Calculated properties

Calculations on an In atom (neighbours O at 2.03, 2.14, 2.14 and 2.23 Å; H at 1.86 Å; nearest metal Ga at 3.12 Å; 1.86 Å from the defect) at an O vacancy holding one H (charge +1; as H on metal; the missing O was bonded to 3 In; nearest metals In at 2.0 Å, In at 2.2 Å, In at 2.2 Å, Ga at 3.0 Å and Zn at 3.1 Å) in amorphous In-Ga-Zn oxide (In:Ga:Zn = 4:2:3) with HSE06 ΔSCF on r²SCAN geometries (remark: not checked against measurements; a learned potential made the glass; without the cell's charged background, about 0.2 eV higher per unit of positive charge) yield a core-level In 3d binding-energy shift (relative to its element's mean in the defect-free film) of 0.11 eV.
Calculations on an In atom (with a share of the trapped electrons; neighbours O at 2.21, 2.27, 2.36 and 2.41 Å; nearest metal Zn at 2.82 Å; 1.48 Å from the defect) at an O vacancy (charge 0; the missing O was bonded to 1 In and 3 Zn; nearest metals In at 1.5 Å, Zn at 1.7 Å, Zn at 2.4 Å, Zn at 2.4 Å and In at 3.4 Å) in amorphous In-Zn-O with In:Zn = 1:1 with r²SCAN ΔSCF (remark: not checked against measurements; a learned potential made the glass) yield a core-level In 3d binding-energy shift (relative to its element's mean in the defect-free film) of -0.13 eV.
Calculations on an In atom (neighbours O at 2.00, 2.04, 2.23 and 2.39 Å; H at 1.81 Å; nearest metal Ga at 3.26 Å; 1.63 Å from the defect) at an O vacancy holding one H (charge -1; as H on metal; the missing O was bonded to 3 In; nearest metals In at 1.6 Å, In at 2.1 Å, Ga at 3.1 Å, In at 3.5 Å and In at 3.6 Å) in amorphous In-Ga-O with In:Ga = 1:1 with LAK ΔSCF on r²SCAN geometries (remark: not checked against measurements; a learned potential made the glass; it may ionize in a larger cell; metals trap two of the electrons, and in HSE06 such forms are almost never as stable as charge +1; without the cell's charged background, about 0.2 eV higher per unit of positive charge) yield a core-level In 3d binding-energy shift (relative to its element's mean in the defect-free film) of -0.01 eV.
With LAK ΔSCF on r²SCAN geometries, we obtain for an In atom (with a share of the trapped electrons; neighbours O at 2.10, 2.29 and 2.31 Å; nearest metal In at 3.26 Å; 1.68 Å from the defect) at an O vacancy holding one H (charge -1; as H on metal; the missing O was bonded to 1 In, 1 Ga and 1 Zn; nearest metals In at 1.7 Å, In at 2.0 Å, In at 2.3 Å, Zn at 2.3 Å and Zn at 3.7 Å) in a-In–Ga–Zn–O with cation ratio In:Ga:Zn = 5:1:6 (remark: not checked against measurements; a learned potential made the glass; the structure isn't a minimum in HSE06; metals trap two of the electrons, and in HSE06 such forms are almost never as stable as charge +1; without the cell's charged background, about 0.2 eV higher per unit of positive charge) a core-level In 3d binding-energy shift (relative to its element's mean in the defect-free film) of -0.27 eV.
Calculations on an In atom (with a share of the trapped electrons; neighbours O at 2.11, 2.12 and 2.21 Å; nearest metal Zn at 2.66 Å; 4.05 Å from the defect) at interstitial H (charge -1; as a hydroxyl; nearest metals Zn at 2.5 Å, Zn at 2.6 Å, In at 2.6 Å, In at 2.8 Å and Ga at 2.8 Å) in amorphous In-Ga-Zn oxide (In:Ga:Zn = 2:1:1) with LAK ΔSCF on r²SCAN geometries (remark: not checked against measurements; a learned potential made the glass; metals trap two of the electrons, and in HSE06 such forms are almost never as stable as charge +1; includes a lasting rearrangement of the glass; without the cell's charged background, about 0.2 eV higher per unit of positive charge) yield a core-level In 3d binding-energy shift (relative to its element's mean in the defect-free film) of -0.16 eV.
With r²SCAN ΔSCF, we obtain for an In atom (with a share of the trapped electrons; neighbours O at 2.03, 2.18, 2.18 and 2.39 Å; nearest metal In at 2.83 Å; 1.65 Å from the defect) at an O vacancy (charge 0; the missing O was bonded to 3 In; nearest metals In at 1.6 Å, In at 2.0 Å, In at 2.3 Å, In at 3.6 Å and In at 3.6 Å) in amorphous In-Zn-O with In:Zn = 2:1 (remark: not checked against measurements; a learned potential made the glass; it may ionize in a larger cell) a core-level In 3d binding-energy shift (relative to its element's mean in the defect-free film) of -0.49 eV.
Calculations on the nearest metal to an H on metal at an O vacancy holding two H (charge 0) in a-In–Ga–Zn–O with cation ratio In:Ga:Zn = 4:1:1 with r²SCAN ΔSCF (remark: not checked against measurements; a learned potential made the glass; most sites include a lasting rearrangement of the glass) yield a core-level In 3d binding-energy shift (relative to its element's mean in the defect-free film, mean over 5 sites where that is In) of 0.00 eV, a core-level In 3d binding-energy shift (relative to its element's mean in the defect-free film, lowest of 5 sites where that is In) of -0.54 eV, a core-level In 3d binding-energy shift (relative to its element's mean in the defect-free film, highest of 5 sites where that is In) of 0.32 eV and a scatter (1σ) of the core-level In 3d binding-energy shift (over 5 sites where that is In) of 0.33 eV.
Calculations on an In atom (neighbours O at 2.11, 2.15, 2.20, 2.31 and 2.63 Å; H at 1.75 Å; nearest metal Ga at 3.10 Å; 1.75 Å from the defect) at interstitial H (charge -1; as H on metal; nearest metals In at 1.8 Å, In at 2.0 Å, Ga at 2.8 Å, In at 3.0 Å and In at 3.6 Å) in amorphous In-Ga-O with In:Ga = 1:2 with LAK ΔSCF on r²SCAN geometries (remark: not checked against measurements; a learned potential made the glass; usually not the lowest form at this charge; includes a lasting rearrangement of the glass; without the cell's charged background, about 0.2 eV higher per unit of positive charge) yield a core-level In 3d binding-energy shift (relative to its element's mean in the defect-free film) of -0.01 eV.
Calculations on an In atom (neighbours O at 2.13, 2.15, 2.18, 2.22, 2.32 and 2.36 Å; nearest metal Ga at 2.89 Å) in a-In–Ga–Zn–O with cation ratio In:Ga:Zn = 1:1:4 (defect-free quenched configuration #4) with HSE06 ΔSCF on r²SCAN geometries (remark: not checked against measurements; a learned potential made the glass) yield a core-level In 3d binding-energy shift (relative to its element's mean in the defect-free film) of -0.02 eV.
Calculations on an In atom (neighbours O at 2.05, 2.11, 2.15, 2.17 and 2.21 Å; nearest metal Zn at 2.99 Å; 2.37 Å from the defect) at an O vacancy (charge +2; the missing O was bonded to 3 In and 2 Zn; nearest metals Zn at 2.2 Å, In at 2.4 Å, In at 2.4 Å, Zn at 2.4 Å and In at 2.6 Å) in amorphous In-Zn-O with In:Zn = 1:2 with HSE06 ΔSCF on r²SCAN geometries (remark: not checked against measurements; a learned potential made the glass; without the cell's charged background, about 0.2 eV higher per unit of positive charge) yield a core-level In 3d binding-energy shift (relative to its element's mean in the defect-free film) of 0.23 eV.
Calculations on an In atom (with a share of the trapped electrons; neighbours O at 2.16, 2.18, 2.43 and 2.59 Å; nearest metal Ga at 2.75 Å; 1.73 Å from the defect) at an O vacancy holding one H (charge -1; as H on metal; the missing O was bonded to 1 In, 1 Ga and 1 Zn; nearest metals Ga at 1.4 Å, In at 1.7 Å, Zn at 2.2 Å, Zn at 3.3 Å and In at 3.5 Å) in amorphous InGaZnO4 with r²SCAN ΔSCF (remark: not checked against measurements; a learned potential made the glass; metals trap two of the electrons, and in HSE06 such forms are almost never as stable as charge +1; without the cell's charged background, about 0.2 eV higher per unit of positive charge) yield a core-level In 3d binding-energy shift (relative to its element's mean in the defect-free film) of -0.12 eV.
With HSE06 ΔSCF, we obtain for an In atom (bonded to 5 O at 2.04 to 2.23 Å; 2.4 Å from the defect's centre; 2.5 Å into the amorphous In3GaZn2O8 from the interface) at an O vacancy (charge +2; 1.6 Å into the amorphous In3GaZn2O8 from the interface) in a stack of a-HfO₂ on a-In₃GaZn₂O₈ (remark: atoms' shifts narrowly missed their lab check; one small model of the interface; includes a wider rearrangement of the stack) a core-level In 3d binding-energy shift (relative to the mean line inside the amorphous In3GaZn2O8 without the defect) of 0.53 eV.
With HSE06 ΔSCF on r²SCAN geometries, we obtain for an In atom (with a share of the trapped electrons; neighbours O at 2.11, 2.24, 2.30 and 2.32 Å; nearest metal Zn at 2.89 Å; 1.76 Å from the defect) at an O vacancy (charge 0; the missing O was bonded to 1 In, 1 Ga and 1 Zn; nearest metals Ga at 1.7 Å, In at 1.8 Å, Zn at 2.5 Å, Zn at 3.3 Å and Zn at 3.5 Å) in a-In–Ga–Zn–O with cation ratio In:Ga:Zn = 1:3:6 (remark: not checked against measurements; a learned potential made the glass) a core-level In 3d binding-energy shift (relative to its element's mean in the defect-free film) of -0.28 eV.
With HSE06 ΔSCF on r²SCAN geometries, we obtain for an In atom (with a share of the trapped electrons; neighbours O at 2.11, 2.23, 2.27 and 2.43 Å; nearest metal In at 2.82 Å; 4.17 Å from the defect) at interstitial H (charge -1; as a hydroxyl; nearest metals In at 2.4 Å, In at 2.6 Å, In at 2.6 Å, Ga at 2.7 Å and In at 3.0 Å) in a-In–Ga–Zn–O with cation ratio In:Ga:Zn = 5:1:3 (remark: not checked against measurements; a learned potential made the glass; the structure isn't a minimum in HSE06; it may ionize in a larger cell; metals trap two of the electrons, and in HSE06 such forms are almost never as stable as charge +1; without the cell's charged background, about 0.2 eV higher per unit of positive charge) a core-level In 3d binding-energy shift (relative to its element's mean in the defect-free film) of -0.48 eV.
Calculations on an In atom (neighbours O at 2.12, 2.15, 2.30, 2.31, 2.39 and 2.58 Å; H at 1.84 Å; nearest metal In at 3.14 Å; 1.84 Å from the defect) at interstitial H (charge -1; as H on metal; nearest metals In at 1.8 Å, In at 2.0 Å, In at 2.2 Å, In at 3.0 Å and In at 3.4 Å) in glassy In₂O₃ with HSE06 ΔSCF on r²SCAN geometries (remark: not checked against measurements; a learned potential made the glass; usually not the lowest form at this charge; includes a lasting rearrangement of the glass; without the cell's charged background, about 0.2 eV higher per unit of positive charge) yield a core-level In 3d binding-energy shift (relative to its element's mean in the defect-free film) of 0.07 eV.
With r²SCAN ΔSCF, we obtain for an In atom (neighbours O at 2.07, 2.09, 2.14, 2.24 and 2.29 Å; nearest metal Zn at 3.02 Å) in amorphous In-Ga-Zn oxide (In:Ga:Zn = 1:3:2) (defect-free, quenched sample 5) (remark: not checked against measurements; a learned potential made the glass) a core-level In 3d binding-energy shift (relative to its element's mean in the defect-free film) of -0.25 eV.